gaseous (3-dimethylaminopropyl)dimethylindium (InMe2(dmp)), C atom (bonded to 2 H, N and C), molecule in vacuo by r2SCAN+rVV10 => minimum bond distance r_min(C–H) 1.09 angstrom, d_max(C–H) 1.10 angstrom, bond length d(C-N) 1.48 angstrom, carbon–carbon bond length 1.53 angstrom
ZrO2 (amorphous), one Ar atom, TS geometry at one supercell's bottleneck, ringed by 5 Zr and 5 O atoms and centred 1.75 Å from the nearest atom of the empty host, with a closest Ar–O contact of 2.45 Å by r2SCAN+rVV10 (remark: a learned potential made the glass; bonds of the glass change; a lower path may be missing) => Bader atomic charge Q(Ar) -0.05 e, max. glass-atom displacement 1.67 angstrom, host strain energy 2.55 eV
monoclinic Ga2O3, Ga interstitial (Ga_i), overall spin moment 0 μB when the defect charge is +3, 1 μB when it is +2 by DFT-HSE06 (remark: one charge is never the lowest (negative U); such energies were too low in their lab check) => vertical defect-to-conduction-band transition energy, initial charge +2 2.14 eV
β-Ga2O3 (C2/m) with Cl on 1.11% of the O sites (6.3×10²⁰ cm⁻³), periodic array of neutral dopants, site beside 3 Ga (1 of them tetrahedral), at the undoped r2SCAN lattice, no spin-orbit coupling by TASK on r2SCAN geometries (remark: not checked against measurements) => EF − E_CBM of the pure host at equal electron concentration with a homogeneous compensating background charge 0.776 eV
LiAl (Fd-3m), randomly placed Li atoms on Al sites, 6.2 per 100 lattice sites, or 12% of the Al sites by DFT-PBEsol => minimum interatomic distance r_min for Al-Al pairs 2.67 angstrom, smallest separation between any aluminum atom and its nearest lithium neighbour 2.69 angstrom, minimum interatomic distance r_min for Li-Li pairs 2.64 angstrom
α-quartz SiO2, N-N pair (N_O–N_O), charge +1, spin 1/2, about C1 symmetry, nucleus: O with 2 Si at 1.59 to 1.64 Å, 3.59 Å from the atom with the most spin by PBEsol on HSE06 geometries => ¹⁷O hyperfine coupling (Axx + Ayy + Azz)/3 -15.1 MHz, b(¹⁷O) in A∥ = a + 2b -2.45 MHz, quadrupolar coupling constant χ of oxygen-17 -5.28 MHz, local spin population from Voronoi analysis 0.016 electrons
antipolar Pbca-ZrO2 with 6.25% of the host cations replaced by scandium and 1.56% of the oxygen sites left vacant to compensate, fully relaxed, single Zr30Sc2O63 SQS by DFT (LDA) (remark: not checked against measurements) => pseudocubic lattice parameter, shortest axis 4.986 angstrom, intermediate pseudocubic lattice parameter 5.041 angstrom, maximum pseudocubic lattice parameter 5.200 angstrom
4H-SiC (P63mc), Ag on the C site (Ag_C), 4H structure, h site of the C sublattice, defect charge +3, 1 × 10^20 defects per cm³, scattering by free carriers omitted, mean over directions by PBEsol (partly with r2SCAN force constants) + T-matrix and Boltzmann transport (remark: the same calculation in r2SCAN missed its lab check on dopants that give free carriers; the defect's scattering is probably a little low; from a small supercell, whose images affect the defect strongly) => drop in κ_lat at T = 300 K 67 %, 1/κ_defective − 1/κ_pristine at 300 K 4.7 m K/kW
gaseous Li(O2CH)⁺, doublet, rearranged, cation of: (formato)lithium by ωB97X-D3(BJ) => vibrational zero-point energy 0.588 eV, lowest harmonic vibrational frequency 92 cm-1, maximum harmonic wavenumber ν̃_max 2979 cm-1
gas-phase dissociative ionization e⁻ + ZrF4(PMe3) → ZrF3(PMe3)⁺ + F + 2 e⁻ by PBE0-D3(BJ)//ωB97X-D3(BJ) (remark: not checked against measurements) => minimum energy thermochemically required for the reaction at 0 K 11.96 eV
MoPt (Pmma) by r2SCAN+SOC (remark: not checked against measurements) => combined area of the spin-up and spin-down Fermi surfaces 29.8 Å⁻², vF (Fermi-surface average) 5.18 ×10⁵ m/s, DOS at EF 0.696 states/(eV atom)
hexagonal La2O3, interstitial H (H_i), charge 0, spin 1/2, about D3d symmetry, nucleus: O with 4 La at 2.35 to 2.44 Å and 1 H at 2.47 Å, 2.47 Å from the atom with the most spin, mean of 6 alike by DD-PBE0 on HSE06 geometries (remark: this charge is never the stable one) => ¹⁷O hyperfine coupling (Axx + Ayy + Azz)/3 -11.3 MHz, b(¹⁷O) in A∥ = a + 2b -9.67 MHz, quadrupolar coupling constant χ of oxygen-17 -0.47 MHz, local spin population from Voronoi analysis 0.054 electrons
dissociation of adsorbed SiHBr2 into adsorbed SiBr2 and H on Si/Ti-terminated C54 TiSi2(131) (a < b < c setting) by rev-vdW-DF2 (remark: a reactant or product has no intact minimum) => length of the breaking Si-H bond in the transition state 2.19 angstrom, magnitude of the TS imaginary frequency with the slab atoms held fixed 659 cm-1, Bader charge on the adsorbate in the transition state (net) -0.91 e, zero-point vibrational energy correction to the forward reaction barrier -0.08 eV
gaseous Sc(NH2), name: amidoscandium by ωB97M-V//ωB97X-D3(BJ) => Eel(S = 1) − Eel(S = 0) 0.37 eV
aqueous-phase hydrolysis of the Si-Ge linkage by water in the SiH(GeH3)2-GeH3 cluster representing SiGe, +3 explicit H2O, pure H2O, associative by ωB97M-V/SMD//B3LYP-D4 (remark: this method missed its lab check) => electronic energy of the product complex relative to the isolated reactants -63.1 kJ/mol
reaction TaNF* + H* → TaN* + HF* on N-terminated ε-TaN(10-11) by harmonic transition-state theory on optB88-vdW//rev-vdW-DF2 (remark: the same calculation in rev-vdW-DF2 missed its lab check on barriers; a reactant or product has no intact minimum) => log10 k_fwd (s⁻¹ per site, unit coverages) at 200 °C -27.5, log10 k_fwd (s⁻¹ per site, unit coverages) at 300 °C -20.3, log10 k_fwd (s⁻¹ per site, unit coverages) at 400 °C -15.3
TaNi3 (P21/m), r2SCAN structure, axes a < b < c by LAK + Boltzmann transport with a constant relaxation time (remark: the same calculation in r2SCAN missed its lab check on Hall coefficients for a constant mean free path; the mean Hall coefficient's sign depends on the scattering that is assumed; so anisotropic that a polycrystal's value can lie far from the mean) => ordinary Hall effect (OHE) coefficient averaged over orientations at 295 K (weak field, negative for electrons) 3.13 ×10⁻¹⁰ m³/C
W(CO)3⁻ + NH3⁺ ion-pair channel of gas-phase W(CO)3(NH3) under electron impact by PBE0-D3(BJ)//ωB97X-D3(BJ) (remark: not checked against measurements) => minimum energy thermochemically required for the reaction at 0 K 9.80 eV
Pca2₁ ZrO2 with 6.25% Ti on the cation sites, one Zr30Ti2O64 quasi-random supercell as a single-domain (001) film, equibiaxial strain of -3%, Voigt axes set with 1 on the long axis and 3 on the polarization vector counted from the fluorite structure by r2SCAN+rVV10 (remark: not checked against measurements) => elastic stiffness constant C44 91 GPa, elastic stiffness constant C55 105 GPa, elastic stiffness constant C66 154 GPa
Si–O bond cleavage in SiF3-OAs(OH)2 (a cluster model of As-doped oxide) by OH⁻ in aqueous solution, 3 additional explicit H₂O, etchant at 1 mol L⁻¹, associative reaction path by PBE0-D3(BJ)/SMD//B3LYP-D4 (remark: this method missed its lab check) => Gibbs free energy of the reactant complex relative to the separated reactants at 25 °C -19.5 kJ/mol, free energy of TS1 (Si–O formation with H transfer) relative to the isolated reactants at 25 °C 0.9 kJ/mol, G_rel of the 1st intermediate (adduct, T = 25 °C, referenced to separated reactants) -69.2 kJ/mol, Gibbs energy of the Si–O bond-forming transition state (TS2) at 25 °C measured from the reactants at infinite separation -30.1 kJ/mol, ΔG of the second intermediate vs. separated reactants (adduct, 25 °C) -36.5 kJ/mol, G(TS3, 3 H transfers) − ΣG(isolated reactants) at 25 °C -10.2 kJ/mol
neutral O atom interacting with a neutral La atom in vacuum, lowest electronic state obtained, classical binary collision, repulsive part of the potential only, lanthanum on oxygen at rest, incident energy in the lab frame by scalar-relativistic r2SCAN (remark: not checked against measurements) => nuclear stopping cross-section εn at an incident energy of 968 eV 534 eV Å², nuclear stopping cross-section εn at an incident energy of 2905 eV 1020 eV Å², nuclear stopping cross-section εn at an incident energy of 9682 eV 1670 eV Å²
clean Si(001)-(2×1), reaction H2O(g) → OH* + H* (dissociative adsorption; OH goes to the Si atom and H to the Ge atom) at neighbouring atoms of two dimers in one row (bare Si and bare Ge), 2.36 nm² surface cell by r2SCAN+rVV10 (remark: the adsorbed state is at another site) => ZPE correction to the activation barrier, relative to the adsorbed state -0.15 eV, zero-point energy correction to the adsorption energy before reaction 0.11 eV
*BHOC(CF3)(CHC(CF3)(O)) dissociation to *hfac + *BH on Rh(211), hfac: hexafluoroacetylacetonate by rev-vdW-DF2 (remark: this method missed its lab check; further bonds break past the saddle) => activation energy from the adsorbed reactant 0.70 eV
h-BN (P63/mmc), O on N's site next to a vacancy of B, at the measured lattice, charge -2 by DFT-r2SCAN => average partial charge from Bader analysis of 2 nitrogen atoms 4.4 Å away from the defect center -2.20 e